When the gas-phase reaction In(NEt2)3 + H2S → In(NEt2)2(SH) + HNEt2 is calculated with ωB97M(2)//ωB97M-V (remark: not checked against measurements; the reactants first form a complex; the barrier from the reactants' complex may be much higher), the ΔH‡ (298 K), one step, relative to separated reactants is -27.2 kJ/mol.
When a free pair of neutral beryllium and scandium atoms (for the lowest state found, signed by the polarity of the scandium end) is calculated with scalar-relativistic r2SCAN, the net electric dipole at a pair distance of 0.07 Å is 1.81 D, the net electric dipole at a pair distance of 0.1 Å is 1.99 D, the net electric dipole at a pair distance of 0.125 Å is 1.28 D, the net electric dipole at a pair distance of 0.15 Å is 1.05 D, the net electric dipole at a pair distance of 0.2 Å is 0.73 D and the net electric dipole at a pair distance of 0.25 Å is 0.58 D.
We ran HSE06 on r2SCAN geometries on an In atom (bonded to 5 O at 2.07 to 2.51 Å) in amorphous multicomponent oxide with In, Ga and Zn cations in a mole ratio of 2:1:2 (melt-quench model no. 3, without defects) (remark: such values missed their lab check, which had only other elements; a learned potential made the glass; the sign means little, as η is near 1) and found that its ¹¹⁵In NMR quadrupolar coupling parameter C_Q is -230 MHz.
When the point defect As_Sn in rutile SnO₂ (charge +1, atom: Sn with 6 O at 2.03 to 2.13 Å, 3.2 Å from the defect) is calculated with r²SCAN, the ground-state q_Bader(Sn) is 2.57 e and the change in Sn Bader charge relative to the perfect crystal is -0.01 e.
We ran transition-state theory on r2SCAN+rVV10 on the reaction O-H* + Hf(MeCp)2Me(OMe) → O-Hf(MeCp)2(OMe)* + CH4 (Hf(MeCp)2Me(OMe) = methoxo(methyl)bis(methylcyclopentadienyl)hafnium) at a full inhibitor layer of butylphosphonic acid (bound by BuPO3H2 + OH* → PC4H10O3* + H2O; 3.3 per nm²), less one molecule per cell, on non-crystalline HfO₂ with 6.7 surface OH groups per square nanometer (1.19 nm² supercell, gas pressure 10 Pa) (remark: not checked against measurements; a product has no bond to the surface, and might desorb; a surface atom is drawn up, over an unknown barrier; an unconfirmed saddle; one patch of a glass that a learned potential made; the separated products may be too high; with estimated vibrations) and found that its log10 of the site-normalized net reaction rate in s⁻¹ at 150 °C, with competing channels neglected is -0.1, its log10 of the site-normalized net reaction rate in s⁻¹ at 250 °C, with competing channels neglected is -0.7 and its log10 of the site-normalized net reaction rate in s⁻¹ at 350 °C, with competing channels neglected is -1.2.
When a Ge3≡Ge• dangling bond near the GeO₂/Ge(001) interface (1.5 Å into the Ge from interface 2, total charge 0, reaction: Ge• + H2 → Ge-H + H) is calculated with HSE06 (remark: one path at one site in one model; the released atom ends up bonded, not free; not checked against measurements), the ETS − E(DB⁰) − E(H₂, gas) is 1.12 eV, the final-state energy relative to the isolated neutral dangling bond and gas-phase H₂ is 1.01 eV and the ΔE(∞), reactants and products each at infinite separation is 1.45 eV.
When the elementary step cyclo[CH₂CH₂CH₂CH₂CH₂CH₂]* → cyclo[CH₂CH₂CH₂CH₂CH₂CH]* + H* on the Ir(211) surface is calculated with rev-vdW-DF2 (remark: this method missed its lab check), the Ea from the adsorbed reactant is 0.30 eV and the TS energy vs. gas-phase reactant is -0.54 eV.
We ran r2SCAN+rVV10//rev-vdW-DF2 on the conversion of adsorbed AlH(CH₃)₂ and adsorbed ScI₃ into adsorbed AlH(CH₃)₂I and adsorbed ScI₂ on Al/Sc-terminated Al₃Sc(111) (remark: this method puts whole depositions too far uphill) and found that its ΔE of reaction with adsorbates at infinite separation is 1.01 eV.
When the gas-phase dissociative electron attachment e⁻ + Ru(cod)(CO)2 → Ru(CO)2⁻ + cod (cod: 1,5-cyclooctadiene) is calculated with PBE0-D3(BJ)//ωB97X-D3(BJ) (remark: not checked against measurements), the thermochemical reaction threshold ΔE(0 K) is 1.38 eV.
When Ga on Nb's site at the coherent twin boundary on (112) in Nb (Im-3m) (after sliding sideways from the ideal structure) is calculated with RPBE on r2SCAN geometries (remark: not checked against measurements; the reference site may not be converged), the segregation energy at the site closest to the fault plane (negative = bound) is -0.100 eV.
When gaseous Hf(NEt2)3 (name: tris(diethylamido)hafnium) is calculated with binary-encounter-Bethe (BEB) theory on Hartree-Fock orbitals with an ωB97M-V threshold (remark: not checked against measurements; Hartree-Fock's electronic state may differ from DFT's), the ionization rate constant Kiz for Maxwellian electrons at Te = 2 eV is 3.2e-15 m³/s, the ionization rate constant Kiz for Maxwellian electrons at Te = 3 eV is 1.4e-14 m³/s, the ionization rate constant Kiz for Maxwellian electrons at Te = 5 eV is 6.7e-14 m³/s and the ionization rate constant Kiz for Maxwellian electrons at Te = 10 eV is 3.1e-13 m³/s.
We ran r2SCAN ΔSCF on r2SCAN+rVV10 geometries on an Al atom (bonded to 3 H and N) of gaseous (ethyldimethylamine)trihydridoaluminium (AlH3(NEtMe2)) (free molecule) (remark: its lab check passed, but lacked some of these elements) and found that its Al 2p3/2 core-level shift with respect to Al bound to 3 Cl atoms in gaseous AlCl₃ is -4.23 eV, its Al 2p3/2 binding-energy shift excluding final-state relaxation, relative to Al coordinated to 3 Cl in gaseous AlCl₃ is -4.06 eV and its final-state contribution to the Al 2p3/2 core-level shift relative to Al bonded to 3 Cl in gas-phase AlCl₃ is -0.17 eV.
We ran HSE06 on one added water molecule (whole or as two hydroxyls) in amorphous In-Ga oxide (In:Ga = 3:1) (at a site beside a void where it rests at charge 0 as two hydroxyls, with O bonded to Ga at 1.97 Å, In at 2.23 Å, In at 2.63 Å, and O bonded to Ga at 1.91 Å, In at 2.28 Å, Fermi level at the conduction band minimum, against water vapour) (remark: a learned potential made the glass; not checked against measurements, and a related check on crystals missed; without dispersion; one site in one model) and found that its E_f (q = 0) is -0.89 eV.
When the reaction Rh(Me-amd)* + H* → Rh* + HMe-amd* on Si-terminated MnP-type RhSi(011) (axes b < a < c) (HMe-amd: N,N'-dimethylacetamidine, Me-amd: N,N'-dimethylacetamidinate) is calculated with optB88-vdW//rev-vdW-DF2 (remark: the same calculation in rev-vdW-DF2 missed its lab check; the saddle is only one stage's, and another may be higher; DFT didn't follow the whole path), the ETS − EIS, with the reactants adsorbed separately as the initial state is 0.94 eV.
We ran r²SCAN on H migration by the interstitial mechanism in TiAl3 (I4/mmm) (remark: not checked against measurements) and found that its migration barrier for 3D diffusion without ZPE correction is 0.98 eV and its 3D migration energy barrier Em with zero-point correction is 0.97 eV.
When gaseous Lu(OH)2⁺ (singlet, cation of: dihydroxolutetium) is calculated with ωB97X-D3(BJ), the ZPE is 0.712 eV, the lowest harmonic vibrational frequency is 147 cm^-1 and the highest harmonic frequency ω_max is 3951 cm^-1.
We ran LAK on r2SCAN geometries on a Zn atom (bonded to 4 O; to 3 O without the defect; 2.38 Å from the defect) at interstitial H (charge -1; as a hydroxyl; nearest metals Zn at 2.4 Å, Ga at 2.5 Å, In at 2.7 Å, In at 2.7 Å and In at 2.7 Å) in amorphous multicomponent oxide with In, Ga and Zn cations in a mole ratio of 2:1:3 (remark: such values missed their lab check; a learned potential made the glass; metals trap two of the electrons, and in HSE06 such forms are almost never as stable as charge +1; includes a lasting rearrangement of the glass) and found that its ⁶⁷Zn quadrupolar coupling constant C_Q is -13.1 MHz.
When a substrate-free cubic CeO₂ film (Fm-3m fluorite phase, (100) orientation, 8 cation layers) (before adsorption) is calculated with r2SCAN+rVV10 (remark: this method missed its lab check), the Δd_1,2/d_bulk (cation layers counted from the surface, average of both surfaces) is 1.2 %, the Δd_2,3/d_bulk (cation layers counted from the surface, average of both surfaces) is 0.3 %, the Δd_3,4/d_bulk (cation layers counted from the surface, average of both surfaces) is 0.1 % and the Δd_4,5/d_bulk (cation layers counted from the surface, average of both surfaces) is 0.0 %.
We ran HSE06//r2SCAN+rVV10 on the reaction O(surface) + H2S(g) → S(surface) + H2O(g) on initially clean monoclinic ZrO₂(-111) with 6.8 O atoms per nm² replaced by S (A = 1.33 nm² per surface cell) (remark: not checked against measurements) and found that its average reaction energy from zero to this coverage is 0.21 eV and its average reaction energy from 5.3 per nm² to this coverage is 0.73 eV.
We ran r2SCAN + T-matrix and Boltzmann transport on the point defect Sc_C in 3C-SiC (F-43m) (RTA at 300 K, 1×10²⁰ cm⁻³ defects in the +3 charge state, Sc displaced on relaxation into an interstitial–vacancy-like pair, without phonon–carrier scattering) (remark: this method missed its lab check on dopants that give free carriers; the defect's scattering is probably a little low; rough, as an atom is too loosely held to be harmonic) and found that its frequency below which phonons carry 50% of the heat is 3.5 THz and its phonon MFP at 50% thermal conductivity accumulation is 310 nm.
We ran r2SCAN+rVV10 on a wurtzite AlN(0001) slab between two RuAl(110) contacts held at equal potential (film thickness 8 cation planes, CsCl-type RuAl electrodes strained to the film, sharp interfaces, single domain, plane index increasing in the direction of P) (remark: not checked against measurements; the electrode is strained by up to 6.2%; an electrode reconstructed) and found that its out-of-plane polar off-centering of cations relative to anions in cation plane 7 is 0.59 Å and its out-of-plane polar off-centering of cations relative to anions in cation plane 8 is 0.63 Å.
We ran r²SCAN on oxygen vacancy (V_O) close to the interface between amorphous Al₂O₃ and amorphous In₃GaZn₂O₈ (2.8 Å from interface 2 in a-In₃GaZn₂O₈, coordinated by 1 Ga, 1 In and 1 Zn) (remark: one site in one model; includes a wider rearrangement of the stack; not converged with the cell's size; a lower structure may be missing; the same calculation in HSE06 missed its lab check) and found that its spacing of the (q/q−1) and (q+1/q) charge transition levels, U_eff = ε(q/q−1) − ε(q+1/q), at q = +1 is -0.89 eV.
We ran DD-r2SCAN on the point defect Fe_In in bixbyite In₂O₃ (at the In site with 6 O neighbors (average distance 2.19 Å), spin moment 4 μB in the +1 charge state and 5 μB in the 0 charge state) (remark: such values missed their lab check) and found that its E_rel (q = +1, from the q = 0 geometry) is 0.76 eV, its Huang–Rhys factor on the q = +1 potential energy surface, starting from the q = 0 structure is 19, its effective mode energy in charge state +1, one-dimensional +1/0 configuration coordinate is 34 meV, its E_rel (q = 0, from the q = +1 geometry) is 1.03 eV, its Huang–Rhys factor on the q = 0 potential energy surface, starting from the q = +1 structure is 25 and its effective mode energy in charge state 0, one-dimensional +1/0 configuration coordinate is 37 meV.
When Mo impurity in WC (P-6m2) (chemical-potential range limited by precipitation of the pure elements or by vacancies forming spontaneously, without other compounds as competing phases) is calculated with RPBE on r2SCAN geometries (remark: not checked against measurements), the Q_int (equilibrium, W-rich, from the most stable site) is 12.88 eV and the Q_int (equilibrium, C-rich, from the most stable site) is 13.29 eV.